Compound, Symmetry, Case, measured, Method, Remark, Result
CaCuO2, P4/mmm, "S substituting for O, 1 in 16", -, r²SCAN, -, lattice constant a 3.890 Å; lattice constant c 3.214 Å; mean distance from the doped site to its 2 nearest neighbours 2.091 Å; change in volume per atom 4.588 %
MgBi2O6, P42/mnm, -, "a = 4.826, c = 9.719 Å (trirutile, X-ray diffraction)", r²SCAN, -, lattice constant a 4.843 Å; lattice constant c 9.761 Å
La6Ge2Te3S, "P-1, no. 2", -, -, r²SCAN, -, lattice constant a 4.452 Å; lattice constant b 9.036 Å; lattice constant c 10.09 Å
Nb3Si2, P4/mbm, "Cr substituting for Nb (6-fold site), 1 in 18", -, r²SCAN, -, lattice constant a 6.729 Å; lattice constant c 3.487 Å; mean distance from the doped site to its 6 nearest neighbours 2.577 Å; change in volume per atom -0.570 %
SrLa5Au6, "C2/m, no. 12", -, -, r²SCAN, -, lattice constant a 5.347 Å; lattice constant b 16.07 Å; lattice constant c 7.530 Å
CsCo2Se2, I4/mmm, "Zn substituting for Co, 25% Zn", -, r²SCAN, -, lattice constant a 3.982 Å; lattice constant c 15.20 Å; mean distance from the doped site to its 4 nearest neighbours 2.501 Å
SrCa2YPd, "P4/mmm, no. 123", -, -, r²SCAN, -, lattice constant a 5.780 Å; lattice constant c 5.490 Å
MgTi5N6, "C2/m, no. 12", -, -, r²SCAN, -, lattice constant a 5.189 Å; lattice constant b 8.978 Å; lattice constant c 5.191 Å
PtAl8, I4/mmm, "Ni substituting for Pt, 1 in 8", -, r²SCAN, -, lattice constant a 8.396 Å; lattice constant c 3.942 Å; mean distance from the doped site to its 12 nearest neighbours 2.718 Å; change in volume per atom -0.371 %
Heusler-type Mn3Si, -, "Ag on the Mn site (next to 4 Mn and 4 Si), 1 out of 24", -, PBEsol, doubtful, lattice constant a 5.599 Å; mean distance from the doped site to its 8 nearest neighbours 2.531 Å; change in volume per atom 1.869 %
ScGa5N6, "P3m1, no. 156", "C on the N site (site 2 of 6), 1 out of 18", -, HSE06, -, lattice constant a 3.248 Å; lattice constant c 15.70 Å; mean distance from the doped site to its 4 nearest neighbours 2.055 Å; change in volume per atom 0.669 %
Cs4Fe4TeI15, "P1, no. 1", -, -, PBEsol, not the ground state, lattice constant a 7.252 Å; lattice constant b 8.124 Å; lattice constant c 18.01 Å
PtN2, Pa-3, "Au substituting for Pt, 1 in 8", -, r²SCAN, -, lattice constant a 4.860 Å
ScNi6Si6, "P-31m, no. 162", "Co on the Ni site, 1 out of 18", -, r²SCAN, -, lattice constant a 4.896 Å; lattice constant c 7.535 Å; mean distance from the doped site to its 10 nearest neighbours 2.412 Å; change in volume per atom -0.143 %
Nb3Sb2Te5, I-43m, -, -, r²SCAN, -, lattice constant a 9.895 Å
RhGaSb, "F-43m, no. 216", "Al on the Sb site, 1 out of 8", -, r²SCAN, -, lattice constant a 6.097 Å; mean distance from the doped site to its 4 nearest neighbours 2.592 Å; change in volume per atom -1.382 %